First-principles data

Q: What does RPBE give for C on S's site next to P on S's site in 2H-MoS2 (P63/mmc) (2H polytype, at the measured lattice, charge -1, C3v symmetry, local vibrational mode: the 2nd highest of 2)?
A: The harmonic vibrational wavenumber is 522 cm⁻¹.

Q: What does RPBE give for Zn substituting for Rh at the Σ3 (112)[1-10] symmetric tilt grain boundary in CsCl-type RhAl (one solute atom per 0.87 nm²) (remark: not checked against measurements)?
A: The ΔW$_{sep}$ per solute atom (Rice-Wang), solute at the most stable site of either fracture surface, negative for embrittlement is -1.13 eV.

Q: What does DD-r²SCAN give for a substitutional bismuth impurity at the gallium site (BiGa) in β-Ga$_2$O$_3$ (C2/m, no. 12) (Ga site, CN = 6 (O), d$_{avg}$ = 2.00 Å, M = 1 μB (q = +1), 0 μB (q = 0)) (remark: such values missed their lab check)?
A: The free-to-bound emission linewidth at 0 K (electron capture in charge state +1) is 0.57 eV.

Task: estimate the DFT-r2SCAN result for a Ga-site vacancy close to the interface of SiO$_2$ on the polar GaN faces (5.9 Å into GaN from interface 1, Ga-face (0001) GaN against SiO$_2$, site bonded to 4 N, E$_F$ at the GaN VBM, μ_Ga from α-Ga) (remark: one site in one model; not checked against measurements).
Answer: E^f (q = 0) 7.43 eV and E^f (q = -1) 8.30 eV

Q: What does HSE06 on r²SCAN+rVV10 geometries give for antipolar Pbca Hf$_{0.5}$Zr$_{0.5}$O$_2$ co-doped with 3.12% Y on the cation sublattice and 1.56% H on the anion sublattice (zero stress, one Zr$_{16}$Hf$_{15}$YO$_{63}$H special quasirandom structure (SQS)) (remark: not checked against measurements)?
A: The calculated band-gap energy (counting any defect levels) is 5.59 eV.

Task: estimate the r²SCAN+rVV10 on r²SCAN geometries result for the recoil ejection of O from the surface of bare α-Al2O3(0001) (kick 50° from the outward normal at a random open azimuth to the O atom, which has 3 O-Al bonds to the surface and lies 0.14 Å below the highest atom, 1.37 nm² cell at 0 K) (remark: not checked against measurements).
Answer: E$_{removal}$ (neutral O to infinite separation, unrelaxed) 9.49 eV

Q: What does PW6B95-D3(BJ)//ωB97X-D3(BJ) give for the gas-phase protolysis Mo(N(CH3)2)4 + (CH3)3CNH2 → Mo((CH3)3CNH)(N(CH3)2)3 + HN(CH3)2 (remark: the same calculation in ωB97M-V missed its lab check on transition metals' reaction enthalpies)?
A: The enthalpy change of the reaction at 298 K is 0.9 kJ mol⁻¹.

Task: estimate the DFT-HSE06 result for interstitial H near the interface of amorphous HfO2 on amorphous Al2O3 (1.0 Å into the amorphous Al2O3 from interface 1, bonded to 1 O at charge +1, bonded to 1 Al + 1 Hf at charge -1, Fermi level at the VBM of amorphous HfO2, against H2 molecules) (remark: one site in one model; not checked against measurements).
Answer: E^f (q = +1) -3.07 eV and E^f (q = -1) 4.39 eV

Task: estimate the LC-ωPBE-D3(BJ)/SMD//B3LYP-D4 result for hydrolysis of SiF$_3$-OSi(CH$_3$)$_3$ at the Si-O bond by H2O in water (cluster model of a silylated oxide or low-k film) (associative pathway in pure water, 3 extra explicit H2O) (remark: this method missed its lab check; in ωB97M-V/SMD it lies below a neighboring minimum, so is no barrier from that side).
Answer: free energy of the hydrogen-transfer transition state TS2 with respect to the isolated reactants at 25 °C 19.1 kJ mol⁻¹

Task: estimate the BEEF-vdW on rev-vdW-DF2 geometries result for an ordered monolayer of the phosphonic acid C4H11O3P (R-PO(OH)2 → RPO3H* + ½ H2, R = butyl) on clean NiAl(110) surface (3.46 × 10¹⁴ molecules/cm², 2 per cell) (remark: not checked against measurements).
Answer: ΔE$_{rxn}$ per molecule (vs uncoated surface + gas, negative if favourable) -2.27 eV and Φ$_{bare}$ 4.91 eV

Task: estimate the TASK on r²SCAN geometries result for BAs:Mg (F-43m, [Mg] = 2.3×10²¹ cm⁻³, 6.25% of the B sublattice) (neutral dopants in a periodic supercell, undoped r2SCAN lattice parameters, without SOC) (remark: not checked against measurements).
Answer: fraction of spectral weight remaining in the unfolded band at the Fermi surface (FS) 58 %, magnesium admixture in the band at the Fermi energy 3.0 % and fraction of the band on the replaced host atom prior to doping, at the Fermi surface 2.6 %

Task: estimate the RPBE ΔSCF on r²SCAN+rVV10 geometries result for a C atom (in C5H5Mg; bonded to H, 2 C and Mg; one of 5 alike) of reacted MgCp2 (split into C5H5Mg (on Ir) and C5H5 (on Ir)) on pristine iridium (111) substrate (adsorbed at a surface density of 0.98 × 10¹⁴ per cm²) (remark: its lab check passed, but had no case like this; other products may be lower; a charge-transfer final state, so the main line may lie higher).
Answer: C 1s core-level binding energy relative to E$_F$ (calibrated against one experimental peak) 284.09 eV

Task: estimate the HISS + transition-state theory with a kT/h prefactor result for a threefold-coordinated Si atom with one dangling bond and three Si neighbours, near the interface between Al$_2$O$_3$ and Si(001) (0.5 Å into the Si from interface 2, the lower (001) face of Si against Al2O3, total charge +1, reaction: Si-H → bare Si + H in a nearby bond) (remark: one path at one site in one model; the same calculation in HSE06 missed its lab check).
Answer: decadic logarithm of the ZPVE-corrected rate constant of the reverse reaction in s⁻¹ at 125 °C 3.0 and decadic logarithm of the ZPVE-corrected rate constant of the reverse reaction in s⁻¹ at 400 °C 7.3

Task: estimate the DFT-r2SCAN result for F on O's site next to a vacancy of O in cubic Sc2O3 (Ia-3) (charge -3, atom: O with 4 Sc at 2.04 to 2.41 Å, 5.5 Å from the defect) (remark: leaves out electrons in basins with no nucleus).
Answer: O Bader charge q (ground state) -1.39 e and Δq$_{Bader}$(O) relative to the pristine bulk -0.01 e

Task: estimate the DFT-r2SCAN result for a substitutional lanthanum impurity at the zirconium site (LaZr) in HfZrO$_4$ (Pc, no. 7) (net spin moment: 2 μB for charge +1, 1 μB for charge 0) (remark: the same atoms are lower as another defect; one charge would lose its carrier to a band; the host also self-traps holes; from an extrapolated curve; such barriers missed their lab check, and real ones can be far lower).
Answer: classical activation energy for hole capture at charge 0, from the CC diagram 0.22 eV and nonradiative hole capture barrier in the Marcus approximation, charge state 0 before capture 0.22 eV

Q: What does LAK on r²SCAN geometries give for an In atom (bonded to 4 O at 2.05 to 2.11 Å) in amorphous oxide of In and Zn in the atomic ratio 1:5 (pristine structure from quench run 5) (remark: such values missed their lab check, which had only other elements; a learned potential made the glass)?
A: The C_Q (e²qQ/h) of ¹¹⁵In is -209 MHz.

Q: What does r²SCAN+rVV10 give for P21/c HfO$_2$ co-doped with 12.5% La and 6.25% Si on the cation sublattice, charge-compensated by vacancies on 3.12% of O sites (zero stress, one Hf$_{26}$La$_4$Si$_2$O$_{62}$ special quasirandom structure (SQS)) (remark: not checked against measurements; a more distorted form of the stress-free monoclinic phase is lower)?
A: The average high-frequency dielectric constant ε$_∞$ is 4.41.

Q: What does rev-vdW-DF2 give for the reaction CCH2NH2* → CCHNH2* + H* on Co/Si-terminated CoSi2(110) (remark: not checked against measurements)?
A: The reaction energy with each species adsorbed separately is 0.19 eV.

Task: estimate the optB88-vdW//rev-vdW-DF2 result for SiH$_2$I$_2$* → SiH$_2$I* + I* on the Si-terminated tetragonal MoSi$_2$(112) surface with 9.7 CO/nm² preadsorbed (cell cross-section 1.24 nm^2) (remark: the same calculation in rev-vdW-DF2 missed its lab check on clean surfaces' barriers; the layer has a lower arrangement that the search missed; the barrier may be too high, as the path starts above the reactants' lowest state; the surface itself rearranges; counts from the reactant's rearranged layer; the top may be too high, as its layer is in a higher form than the reactant's; may include a further rebuilding of the surface; it binds differently on the clean surface).
Answer: transition-state destabilisation relative to the clean surface, both energies referenced to the gas (positive = less stable) 1.70 eV

Task: estimate the PBEsol on HSE06 geometries result for the silicon-germanium pair (SiZr–GeZr) in monoclinic ZrO$_2$ (P2$_1$/c, no. 14) (charge +1, spin 1/2, about C1 symmetry, nucleus: Ge with 5 O at 1.80 to 1.93 Å, part of the defect, 4.77 Å from the atom with the most spin).
Answer: germanium-73 quadrupole coupling constant (QCC) -21.1 MHz and site spin magnetisation (Voronoi-cell integration) 0.000 electrons

Task: estimate the DFT-HSE06 result for the vacancy-lanthanum pair (VO–LaHf) in hafnon (HfSiO$_4$) (charge 0, spin 1/2, about Cs symmetry, nucleus: Si with 3 O at 1.61 to 1.62 Å, with the most spin) (remark: this charge is never the stable one; the isotropic part lacks core polarization).
Answer: smallest-magnitude principal value of the ²⁹Si hyperfine tensor -499 MHz, ²⁹Si principal hyperfine coupling constant (intermediate in magnitude) -500 MHz and ²⁹Si A-tensor eigenvalue of greatest magnitude -631 MHz

Q: What does ωB97M-V//ωB97X-D3(BJ) give for gaseous Ti(vinyl)(NMe2)3 (name: tris(dimethylamido)(vinyl)titanium)?
A: The cation relaxation energy (E$_{rearranged}$ − E$_{neutral}$ geometry) is -0.82 eV.

Q: What does r²SCAN ΔSCF give for a Zn atom (neighbours O at 1.93, 1.95 and 2.03 Å; H at 1.64 Å; nearest metal Zn at 2.58 Å; 1.64 Å from the defect) at interstitial H (charge -1; as H on metal; nearest metals Zn at 1.6 Å, Zn at 1.7 Å, Zn at 3.1 Å, Zn at 3.5 Å and Ga at 3.5 Å) in amorphous oxide of Ga and Zn in the atomic ratio 1:5 (remark: not checked against measurements; a learned potential made the glass; usually not the lowest form at this charge; includes a lasting rearrangement of the glass; without the cell's charged background, about 0.2 eV higher per unit of positive charge)?
A: The Zn 2p core-level binding energy shift relative to the Zn average in the defect-free film is 0.03 eV.

Q: What does rev-vdW-DF2 give for Pd_3 on a bare (110)-oriented rutile TiO$_2$ substrate (lowest-energy geometry found, no chemical reaction with the support) (remark: the same calculation in r2SCAN+rVV10 missed its lab check; depends on the slab's thickness)?
A: The energy gain per atom on clustering of isolated adatoms (positive if clustering is favorable) is 0.60 eV, the detachment energy of one atom to an isolated adatom is 1.09 eV, the per-atom energy with the bulk metal as zero is 1.75 eV and the cluster binding energy per atom with respect to atoms in vacuum (> 0 if bound) is 2.27 eV.